compound; space group; case; functional; result
C5H3I2N; Fmm2; +1.5% uniaxial strain along [100]; HSE06+D3; "maximum first-shell C–neighbour separation r_max 1.386 Å; mean ε_trans -0.121 %"
Ti2NbWC3; Cm, no. 8; +2.4% biaxial strain in the (001) plane; r2SCAN meta-GGA; "maximum first-shell C–neighbour separation r_max 2.234 Å; perpendicular strain ε_⊥ along the (001) normal -1.372 %"